DFT results

According to DFT (r2SCAN), an Sb atom dissolved interstitially in amorphous Ru72B28 (largest-void insertion with ionic relaxation, mean of the per-site values) (remark: a learned potential made the glass) has a QB(Sb) at the TS of the lowest-Ea hop of 0.55 e, a volume enclosed by the zero-flux surfaces around Sb at the lowest-barrier hop's saddle point of 15.5 Å3, an atomic magnetic moment of Sb at the saddle of the minimum-barrier hop of 0 μB and a distance from Sb to its nearest atom at the easiest hop's saddle of 2.47 Å.